{"compound": "bare amorphous InGaZnO4", "system": "surface Zn atom (bonded to 5 O; 3.0 Å below the adsorbate-free surface's top heavy atom) beside reacted AlEt3 (split into C4H10Al (on O) and C2H5 (on Ga)), coverage 0.86 per nm²", "method": "HSE06 ΔSCF on r2SCAN+rVV10 geometries", "remark": "its lab check passed, but had no case like this; one small patch, and a learned potential made the glass; its calibration, in a metal, may not carry over; other products may be lower", "core-level Zn 2p3/2 binding energy (from the vacuum level of the adsorbate-free surface, calibrated to one measured line) [eV]": 1027.46}
{"compound": "hydroxylated wurtzite ZnO(0001), with 5.6 bridging OH per nm²", "system": "surface Zn atom (bonded to 3 O, and to O of the adsorbate; 1.4 Å below the adsorbate-free surface's top heavy atom) beside the adsorbed product of the step O-GaEt2* + H2O → O-GaEt(OH)* + C2H6 (earlier: GaEt3 binds at O-H and loses Et as C2H6), coverage 0.92 per nm²", "method": "HSE06 ΔSCF on r2SCAN+rVV10 geometries", "remark": "its lab check passed, but had no case like this; the slab has an unscreened polarization field; the slab's own field lowers the top's lines by roughly 0.2 eV against the substrate's; its calibration, in a metal, may not carry over; the product may have lower forms", "core-level Zn 2p3/2 binding energy (from the vacuum level of the adsorbate-free surface, calibrated to one measured line) [eV]": 1024.04}